Simulation summary

Calculations on adsorbed CH3NC(CH3)NCO on Cu(111) with rev-vdW-DF2 yield a shortest N-Cu distance (adsorbate N, surface Cu) of 2.02 Å, a shortest C-Cu distance (adsorbate C, surface Cu) of 1.98 Å, a max. C-N bond length (adsorbate) of 1.46 Å, a d(C–C) in the adsorbate of 1.50 Å and a carbon–oxygen bond length in the adsorbate of 1.21 Å.